DFT results

PET-OMat-S+D3(BJ) (machine-learned potential) predicts that cubic yttrium oxide [Ia3̄, cubic] (-1.5% biaxial strain in (001), no Poisson relaxation) has an energy difference ΔE with respect to the unstrained lattice of 6.899 meV per atom and a mean biaxial stress (tension positive) of -5.114 GPa.
DFT-PBEsol predicts that monoclinic W₃Mo₂ [C2/m, monoclinic] (+2% biaxial strain in (010), no Poisson relaxation) has a computed energy gap of 0.00 eV.
DFT (LDA) gives tetragonal La₂TiFeO₆ [P4/mmm, tetragonal] a calculated density of 7.154 g cm⁻³, a mean NN distance of 2.036 Å, a lattice parameter a of 3.835 Å, a unit cell dimension c of 7.537 Å and an average distance from the Fe site to its 6 nearest neighbors of 1.900 Å.
DFT-PBEsol predicts that an atomically thin sheet of GeBi₂Te₄ (uniaxial Δa/a0 = +2%, with a the shortest lattice vector) (remark: doubtful) has an E_vac − E_VBM of 4.67 eV.
GFN1-xTB (tight binding) gives CuAu-ordered GaAlAs₂ a B0 of 62 GPa.
DFT (LDA) gives rhombohedral NaYAsBr [R3m, rhombohedral] an atomic volume of 25.3 Å³/atom.
MACE-MPA-0 (machine-learned potential) predicts that tetragonal Sc₃Al₂N₅ [I4/mmm, tetragonal] has a heat of formation of -1.58 eV per atom.
rev-vdW-DF2 gives hexagonal MoSeTe [P6₃mc, hexagonal] (pressurized to 2 GPa) a lowest optical-branch frequency at the BZ center (negative for an imaginary mode) of 32.58 1/cm.